Computed values

Task: estimate the r2SCAN on r2SCAN+rVV10 geometries result for a C atom (bonded to H and 2 C; one of 4 alike) of intact adsorbed ZrCp(NMe2)3 on bare (0001) β-Si3N4 (adsorbed at an areal density of 0.67/nm²) (remark: the surface is metastable, as it has a lower form; partly dissociated, with a bond stretched by over 18%).
Answer: Bader atomic charge q(C) in the electronic ground state 0.02 e, QTAIM charge of C in the presence of the core hole, including the hole's charge -1.23 e, ΔN_Bader of the adsorbate (core-hole state minus ground state, overestimates charge transfer) 0.23 and initial-state ΔBE(C 1s) range across like atoms (max − min) 0.16 eV

Task: estimate the r2SCAN on r2SCAN+rVV10 geometries result for a C atom (bonded to 3 H and C; one of 2 alike) of intact adsorbed HNEt2 on Ru(0001), with a quarter layer of O in hcp hollows (2×2) (coverage 0.99 per nm²) (remark: the hole is probably overscreened in this small cell).
Answer: QTAIM charge of C in the presence of the core hole, including the hole's charge -1.11 e and ΔN_Bader of the adsorbate (core-hole state minus ground state, overestimates charge transfer) 0.30

Task: estimate the r2SCAN on r2SCAN+rVV10 geometries result for a C atom (bonded to 3 H and Al) of intact adsorbed AlMe2(OiPr) on bare cubic TaN(100), distorted (coverage 0.65 per nm²) (remark: the thin slab distorts; the surface is metastable, as it has a lower form).
Answer: Bader atomic charge q(C) in the electronic ground state -0.63 e

Task: estimate the r2SCAN on r2SCAN+rVV10 geometries result for a C atom (bonded to 2 C and F, and to W of the surface; one of 2 alike) of intact adsorbed hexafluorobutadiene on bare W(110) surface (adsorbed at an areal density of 0.88/nm²) (remark: at best metastable, as a reacted form is lower).
Answer: Bader atomic charge q(C) in the electronic ground state 0.25 e, QTAIM charge of C in the presence of the core hole, including the hole's charge -0.66 e, ΔN_Bader of the adsorbate (core-hole state minus ground state, overestimates charge transfer) 0.90 and initial-state ΔBE(C 1s) range across like atoms (max − min) 0.13 eV

Task: estimate the r2SCAN on r2SCAN+rVV10 geometries result for a C atom (in C2H6ClSi; bonded to 3 H and Si; one of 2 alike) of reacted SiMe2Cl2 (split into C2H6ClSi (on Si and Ti) and Cl (on Ti)) on bare C54-phase TiSi2(001) (adsorbed at an areal density of 0.64/nm²) (remark: the thin slab distorts; the surface is metastable, as it has a lower form; other products may be lower).
Answer: Bader atomic charge q(C) in the electronic ground state -0.77 e, QTAIM charge of C in the presence of the core hole, including the hole's charge -1.43 e, ΔN_Bader of the adsorbate (core-hole state minus ground state, overestimates charge transfer) 0.57 and initial-state ΔBE(C 1s) range across like atoms (max − min) 0.17 eV

Task: estimate the r2SCAN on r2SCAN+rVV10 geometries result for a C atom (bonded to O and 2 C, and to O of the surface) of intact adsorbed acetylacetone (enol) on La2O3(0001) (hexagonal, hydroxylated, 10.0 OH/nm²) (adsorbed at an areal density of 0.83/nm²) (remark: one of several forms of this termination; the surface is metastable, as it has a lower form; at best metastable, as a reacted form is lower; a bond of the surface opens; a little less sure, as it converged slowly).
Answer: QTAIM charge of C in the presence of the core hole, including the hole's charge -0.06 e and ΔN_Bader of the adsorbate (core-hole state minus ground state, overestimates charge transfer) 0.66

Q: What does r2SCAN on r2SCAN+rVV10 geometries give for a C atom (in C8H24MoN4; bonded to 3 H and N; one of 8 alike) of reacted Mo(NMe2)4 (inserted into a surface Si-O bond) on amorphous SiO2 surface at a coverage of 4.1 F atoms per nm² (adsorbed at an areal density of 0.69/nm²) (remark: one small patch, and a learned potential made the glass; the surface is metastable, as it has a lower form; other products may be lower)?
A: The Bader atomic charge q(C) in the electronic ground state is 0.39 e, the QTAIM charge of C in the presence of the core hole, including the hole's charge is -0.73 e, the ΔN_Bader of the adsorbate (core-hole state minus ground state, overestimates charge transfer) is 0.09 and the initial-state ΔBE(C 1s) range across like atoms (max − min) is 0.96 eV.

Task: estimate the r2SCAN on r2SCAN+rVV10 geometries result for a C atom (in C2F3O2; bonded to 3 F and C) of reacted CF3COOH (split into C2F3O2 (on Zr) and H (on O)) on clean (-111)-oriented monoclinic ZrO2 surface (adsorbed at an areal density of 0.75/nm²) (remark: other products may be lower).
Answer: Bader atomic charge q(C) in the electronic ground state 1.90 e, QTAIM charge of C in the presence of the core hole, including the hole's charge 0.94 e and ΔN_Bader of the adsorbate (core-hole state minus ground state, overestimates charge transfer) 0.15

Q: What does r2SCAN on r2SCAN+rVV10 geometries give for a C atom (in C2H6ClSi; bonded to 3 H and Si; C-Si 1.88 Å) of reacted SiMe2Cl2 (split into C2H6ClSi (on O) and Cl (on Al)) on bare α-Al2O3(0001) (coverage 0.73 per nm²) (remark: other products may be lower)?
A: The Bader atomic charge q(C) in the electronic ground state is -0.80 e, the QTAIM charge of C in the presence of the core hole, including the hole's charge is -1.44 e and the ΔN_Bader of the adsorbate (core-hole state minus ground state, overestimates charge transfer) is 0.12.

Task: estimate the r2SCAN on r2SCAN+rVV10 geometries result for a C atom (bonded to 2 H and C, and to Pt of the surface; one of 2 alike) of intact adsorbed C2H4 on bare Pt(111) surface (adsorbed at an areal density of 0.94/nm²).
Answer: Bader atomic charge q(C) in the electronic ground state -0.07 e, QTAIM charge of C in the presence of the core hole, including the hole's charge -1.06 e and ΔN_Bader of the adsorbate (core-hole state minus ground state, overestimates charge transfer) 0.82

Task: estimate the r2SCAN on r2SCAN+rVV10 geometries result for a C atom (in C5HF6O2; bonded to 3 F and C; one of 2 alike) of reacted hexafluoroacetylacetone (enol) (split into C5HF6O2 (on Zn) and H (on O)) on bare wurtzite ZnO(10-10) (coverage 0.75 per nm²) (remark: other products may be lower).
Answer: Bader atomic charge q(C) in the electronic ground state 1.85 e, QTAIM charge of C in the presence of the core hole, including the hole's charge 0.91 e, ΔN_Bader of the adsorbate (core-hole state minus ground state, overestimates charge transfer) 0.14 and initial-state ΔBE(C 1s) range across like atoms (max − min) 0.15 eV

Task: estimate the r2SCAN on r2SCAN+rVV10 geometries result for a C atom (bonded to H, N and C; one of 2 alike) of intact adsorbed pyridine on a-Ta2O5 with OH coverage of 4.7 nm⁻² (adsorbed at an areal density of 0.79/nm²) (remark: one small patch, and a learned potential made the glass; the surface is metastable, as it has a lower form).
Answer: Bader atomic charge q(C) in the electronic ground state 0.54 e, QTAIM charge of C in the presence of the core hole, including the hole's charge -0.70 e, ΔN_Bader of the adsorbate (core-hole state minus ground state, overestimates charge transfer) 0.15 and initial-state ΔBE(C 1s) range across like atoms (max − min) 0.16 eV

Q: What does r2SCAN on r2SCAN+rVV10 geometries give for a C atom (in C12H35HfN4; bonded to 3 H and N; one of 4 alike) of reacted Hf(NEtMe)4 (turned into C12H35HfN4 (with H3 from the slab, on O)) on TiN(111) with a mixed O/OH termination (O:OH = 2:1) filling all sites of the next N layer (adsorbed at an areal density of 0.62/nm²) (remark: an idealized termination; other products may be lower)?
A: The Bader atomic charge q(C) in the electronic ground state is 0.23 e and the initial-state ΔBE(C 1s) range across like atoms (max − min) is 0.69 eV.

Task: estimate the r2SCAN result for N on C's site next to N on C's site in 4H-SiC [P63mc] (4H polytype, charge 0, on the C site with 4 Si at 1.89 Å and the C site with 4 Si at 1.88 to 1.90 Å).
Answer: average Bader charge of 2 C atoms 3.9 Å from the defect center -2.74 e, average Bader charge of 2 C atoms 4.1 Å from the defect center -2.73 e, net Bader charge of one carbon atom located 4.3 Å from the centre of the defect -2.76 e and net Bader charge of one carbon atom located 4.4 Å from the centre of the defect -2.74 e